r²SCAN+rVV10 run on Si(111) surface with each topmost Si atom bonded to one F atom, etch step (*Si)2SiF2 + HCl(g) → (*Si)SiClF2 + *SiH (HCl breaking the Si-Si back bond; once the site has reacted with 1 F2), cell area 1.15 nm² (remark: an adsorbed atom starts beneath the surface; other bonds change too) finished: ZPE(product) − ZPE(separated reactants) = 0.08 eV